First-principles data

| compound | space group | system | functional | remark | result |
|---|---|---|---|---|---|
| Cu4Zn | I4/m, no. 87 | (110) facet, 4.1 Å film | revPBE | - | density of states within about 0.2 eV of the Fermi level 0.309 states/eV per atom |
| NiAsP | Pca21, no. 29 | (010) facet, 16.7 Å film | GGA-PBEsol | doubtful | density of states within about 0.2 eV of the Fermi level 0.165 states/eV per atom |
| rock salt hafnium carbide | - | (001) facet, 7.0 Å film | rVV10 | - | density of states within about 0.2 eV of the Fermi level 0.167 states/eV per atom |
| NiRu | P4/mmm, no. 123 | - | AM05 | - | density of states within about 0.2 eV of the Fermi level 1.448 states/eV per atom |
| PdNiSi2 | Pmn21, no. 31 | (010) facet, 10.7 Å film | r²SCAN | - | density of states within about 0.2 eV of the Fermi level 0.296 states/eV per atom |
| Ni2GeSi | Pmm2, no. 25 | (110) facet, 4.6 Å film | GGA-PBE | - | density of states within about 0.2 eV of the Fermi level 0.403 states/eV per atom |
| gamma-TiCu | - | (100) facet, 7.8 Å film | r²SCAN | - | density of states within about 0.2 eV of the Fermi level 0.864 states/eV per atom |
| TaNb | Cmmm, no. 65 | (010) facet, 4.6 Å film | r²SCAN | - | density of states within about 0.2 eV of the Fermi level 1.353 states/eV per atom |
| YPtZn | I4mm, no. 107 | (110) facet, 9.9 Å film | revPBE | - | density of states within about 0.2 eV of the Fermi level 0.441 states/eV per atom |
| W3GeSi5 | Fmm2, no. 42 | - | optB86b-vdW | doubtful | density of states within about 0.2 eV of the Fermi level 0.095 states/eV per atom |
| Nb5Te4 | I4/m, no. 87 | (001) facet, 7.3 Å film | GGA-PBE | - | density of states within about 0.2 eV of the Fermi level 0.607 states/eV per atom |
| CoNi2Si6 | P-3m1, no. 164 | - | GGA-PBE | - | density of states within about 0.2 eV of the Fermi level 0.193 states/eV per atom |
| 3R-niobium diselenide | - | - | PBE+D3(BJ) | doubtful: the k-mesh, or the interpolation on it, may be too coarse | density of states within about 0.2 eV of the Fermi level 0.865 states/eV per atom |
| IrNiSi2 | Pmc21, no. 26 | - | GGA-PBE | - | density of states within about 0.2 eV of the Fermi level 0.338 states/eV per atom; shear modulus (Hill average) 76.81 GPa; Young's modulus (Hill average) 202.5 GPa |
| AgNiAl | I4mm | (110) surface, 8.5 Å film | optB88-vdW | - | density of states within about 0.2 eV of the Fermi level 0.450 states/eV per atom |
| CdGeSe3 | R3m, no. 160 | - | optB86b-vdW | - | density of states within about 0.2 eV of the Fermi level 0.642 states/eV per atom |
| ruthenium (Ru) | - | (10-10) facet, 7.0 Å film | AM05 | - | density of states within about 0.2 eV of the Fermi level 1.384 states/eV per atom |
| orthorhombic nickel germanide | Pnma, no. 62 | (100) facet, 5.3 Å film | r²SCAN | doubtful | density of states within about 0.2 eV of the Fermi level 0.456 states/eV per atom |
| In | - | (001) film, about 12 Å thick, with Mg for the outermost In | GGA-PBEsol | doubtful | density of states within about 0.2 eV of the Fermi level 0.416 states/eV per atom |
| γ-titanium aluminide | P4/mmm, no. 123 | - | WC | - | density of states within about 0.2 eV of the Fermi level 0.922 states/eV per atom; mean Fermi velocity 3.626 10⁵ m/s |
| WMo | Cmmm, no. 65 | (100) facet, 6.3 Å film | GGA-PBE | - | density of states within about 0.2 eV of the Fermi level 1.262 states/eV per atom |
| NiCuSb2 | P-3m1, no. 164 | (11-20) facet, 4.0 Å film | r²SCAN | - | density of states within about 0.2 eV of the Fermi level 0.499 states/eV per atom |
| RuNiAl4 | R-3m | - | LDA | - | density of states within about 0.2 eV of the Fermi level 0.544 states/eV per atom |
| hcp Al | P63/mmc | (11-20) surface, 7.1 Å film | LDA | doubtful | density of states within about 0.2 eV of the Fermi level 0.477 states/eV per atom |